Compound; Space group; System; Functional; Remark; Energy of formation [eV]
HfCoAl5; P4/mmm; neutral Hf vacancy, 28-atom cell, from the pure elements; DFT-r2SCAN; -; 1.77
Ru2RhAl3; P4/mmm; neutral Ru vacancy, 24-atom cell, from the pure elements; MS-B86bl; doubtful: it includes the strain energy of another functional's geometry; 1.60